Q: What does HSE give for PtS2 (R-3m)?
A: The calculated smallest direct gap is 2.01 eV.

Task: estimate the HSE06+D3 result for WGa₁₀O₁₅Se₂ (Pm, #6).
Answer: atomic volume 11.4 Å³/atom

Q: What does Boltzmann equation in r2SCAN give for Cu4CdZnO8 (F-43m) (remark: without scattering by spins)?
A: The ratio of maximum to minimum directional lattice thermal conductivity at 300 K from the Boltzmann transport equation with the r2SCAN functional is 1.00, the r2SCAN BTE phonon thermal conductivity κ_ph in the direction of poorest heat conduction at 300 K is 11.50 W/m·K and the direction-averaged lattice contribution to the thermal conductivity at 300 K from Boltzmann transport theory at the r2SCAN level is 11.50 W/m·K.

Task: estimate the r²SCAN result for the (111) face of Ga₂ScGe (P4/mmm, #123).
Answer: γ_surf 0.67 J m⁻²

Task: estimate the r²SCAN result for the (111̄) face of IrScY₂S₆ (P2₁/c, #14) (remark: may be polar).
Answer: γ_surf 0.93 J m⁻²

Q: What does TASK give for HfZr2N4 (Imma)?
A: The calculated E_g^dir − E_g (TASK) is 0.19 eV.

Q: What does r2SCAN+rVV10 give for Cd4TeSe3 (P-43m) (temperature: 300)?
A: The largest principal value of the r2SCAN BTE lattice thermal conductivity tensor at 300 K is 3.85 W/m·K, the isotope-pure κ_ph at T = 300 K, averaged over directions (BTE, r2SCAN) is 3.88 W/m·K, the 4-phonon to total scattering rate ratio for heat-carrying modes (phonon BTE, r2SCAN, 300 K) is 32.3 %, the phonon mean free path at 50% cumulative lattice thermal conductivity at 300 K (BTE, r2SCAN) is 79.0 nm, the r2SCAN phonon thermal conductivity in the a direction at 300 K from Boltzmann transport theory is 3.85 W/m·K and the lattice contribution to the thermal conductivity along b at 300 K (Boltzmann transport, r2SCAN meta-GGA) is 3.85 W/m·K.

Task: estimate the r²SCAN result for Ni3Ga2Al (P-6m2).
Answer: ΔH_f -0.44 eV/atom

Task: estimate the r²SCAN result for HfScN₂ (R3̄m, #166).
Answer: ρ 9.11 g/cm3, decomposition energy (negative if stable) -4 meV/atom, cohesive energy (E_coh) 7.13 eV/atom and density of states at the Fermi energy 0.22 per eV per atom

Q: What does Boltzmann equation in r2SCAN give for Mg₄LuKS₆ (R3̄m, #166) (temperature: 300)?
A: The direction-averaged lattice contribution to the thermal conductivity at 300 K from Boltzmann transport theory at the r2SCAN level is 8.19 W/m·K, the lattice thermal conductivity along the least conductive direction at 300 K (r2SCAN) is 2.13 W/m·K, the κ_ph anisotropy (most conductive over least conductive direction) at T = 300 K in r2SCAN is 5.3, the mean phonon Γ/ω (r2SCAN, 300 K) is 1.0 % and the fractional contribution of intermode tunnelling to κ_ph at T = 300 K from the phonon Boltzmann equation in r2SCAN is 1.68 %.

Task: estimate the r²SCAN result for Sn₄Pt₄HfLu₃ (P4̄3m, #215).
Answer: ΔH_f -1.10 eV/atom

Task: estimate the r2SCAN's bands fitted to HSE06's (with spin-orbit coupling) result for Pt4Ge3Sb2Te3 (R3) (temperature: 300, bands: hse06, carriers: holes, doping: 19).
Answer: band gap used in the calculation (HSE06 with spin-orbit coupling) 0.40 eV

Q: What does DD-r2SCANH with spin-orbit coupling give for MoNb₂O₈ (Cm, #8)?
A: The lowest direct band-to-band transition energy minus band gap in DD-r2SCANH is 0.56 eV.

Task: estimate the r2SCAN+rVV10 result for IrBiTe (P2₁3, #198) (temperature: 300).
Answer: lattice thermal conductivity along [001] at 300 K obtained by solving the BTE with r2SCAN force constants 13.66 W/m·K

Task: estimate the optB86b-vdW result for OsRuTe₂S₂ (Pc, #7).
Answer: ρ 9.11 g/cm3 and decomposition energy (negative if stable) 92 meV/atom

Task: estimate the r2SCAN+rVV10 result for RhAgS₂ (R3m, #160).
Answer: ΔH_f -0.42 eV/atom